According to r²SCAN+rVV10, a surface Ni atom (bonded to 4 Si, and to C and Pt of the adsorbate; 0.3 Å above the adsorbate-free surface's top heavy atom) beside reacted Pt(MeCp)Me3 (split into C2H6Pt (on Ni and Si), C6H7 (on Ni and Si) and CH3 (on Si)) on bare NiSi(010), in the setting Pnma, whose b is the shortest axis (coverage 0.89 per nm²) (remark: the thin slab distorts; the surface is metastable, as it has a lower form; other products may be lower) has a shortest Ni–Si bond of 2.25 angstrom, a d_max(Ni–Si) of 2.35 angstrom, a distance from surface Ni to the bonded C atom of the adsorbate of 2.27 angstrom and a distance from surface Ni to the bonded Pt atom of the adsorbate of 2.58 angstrom.